Calculated properties

## monoclinic AgSbS<sub>2</sub> (C2/c), holes
HSE06 + SOC results
Seebeck coefficient α for a doping density of 1e+18/cm³ at 600 K: 743 uV/K
Seebeck coefficient α for a doping density of 1e+19/cm³ at 600 K: 545 uV/K
Seebeck coefficient α for a doping density of 1e+20/cm³ at 600 K: 348 uV/K
Seebeck coefficient α for a doping density of 1e+21/cm³ at 600 K: 155 uV/K

## cubic CaB<sub>6</sub> (Pm-3m), holes
r2SCAN + SOC results
remark: The undoped crystal's own electrons and holes change the coefficient by 10 μV/K or more up to 10²⁰ per cm³ at 300 K, up to 10²⁰ at 600 K and up to 10²⁰ at 900 K, and the second set's often at heavier doping and lower temperature too. Those values hang on the overlap, and on giving electrons and holes the same relaxation time. r2SCAN can close a real gap. HSE06 gives these bands a gap of 0.37 eV
largest ratio of power factor to scattering time at room temperature: 11 ×10¹⁰ W/(m K² s)
largest ratio of power factor to scattering time at 600 K: 36 ×10¹⁰ W/(m K² s)
largest ratio of power factor to scattering time at 900 K: 64 ×10¹⁰ W/(m K² s)

## tetragonal ZnGaAlSe<sub>4</sub> (I-4), at 300 K
DFT-r2SCAN results
lattice contribution to the thermal conductivity along a within one grain of size 100 nm: 4.1 W/(m·K)
κ<sub>L</sub> along b in a single 100 nm grain: 4.1 W/(m·K)
c-axis lattice thermal conductivity of a single 100 nm grain: 4.9 W/(m·K)

## orthorhombic GaNbO<sub>4</sub> (Pnc2)
DFT-r2SCAN results
n (E ∥ a): 2.258
refractive index for light polarized along the b axis: 2.323
refractive index n<sub>c</sub> (E ∥ c): 2.168

## CsGdTe4 (P4/nbm), at 300 K
r2SCAN+rVV10 results
lattice thermal conductivity: 1.1 W/(m·K)
κ<sub>L</sub> (isotopically pure): 1.1 W/(m·K)
lattice thermal conductivity at a grain size of 100 nm: 0.83 W/(m·K)
thermal diffusivity due to phonons: 1.0 mm²/s
constant-volume heat capacity: 1.09 MJ/(m³ K)
heat-capacity-weighted relative anharmonic linewidth (% of phonon frequency): 2.3

## monoclinic ordered Sc<sub>2</sub>Se<sub>2.5</sub>S<sub>0.5</sub> (C2/m), at 300 K
DFT-r2SCAN results
phonon frequency below which 50% of the heat is carried: 49 cm-1
phonon frequency below which 90% of the heat is carried: 121 cm-1

## Nb2PdSe2S4 (C2/m)
r2SCAN + SOC results
remark: The undoped crystal's own electrons and holes change the coefficient by 10 μV/K or more up to 10²¹ per cm³ at 300 K, up to 10²¹ at 600 K and up to 10²¹ at 900 K, and the second set's often at heavier doping and lower temperature too. Those values, of which some even have their sign reversed, hang on the overlap, and on giving electrons and holes the same relaxation time. r2SCAN can close a real gap
undoped electrical conductivity over relaxation time at room temperature: 85 ×10¹⁸ per Ω m s
undoped electrical conductivity over relaxation time at 600 K: 82 ×10¹⁸ per Ω m s
undoped electrical conductivity over relaxation time at 900 K: 80 ×10¹⁸ per Ω m s

## corundum-type In<sub>2</sub>O<sub>3</sub> (R-3c)
DFT-r2SCAN results
optical dielectric constant: 4.47
ε<sub>ion</sub>: 7.64
index of refraction: 2.12
birefringence: 0.053
sub-gap reflectivity R: 0.128
optical polarizability: 8.17 Å³ per formula unit
observed: In2O3 (Ia-3): electronic permittivity = 4.08 (single crystal); In2O3 (cubic, Tl2O3 type, Ia-3): refractive index = 2.08 (at 589.3 nm)